[PBE0-D3(BJ)//ωB97X-D3(BJ)] gas-phase dissociation InMe(AsH3) → InMe + AsH3 (remark: not checked against measurements): bond cleavage energy at 0 K = 0.15 eV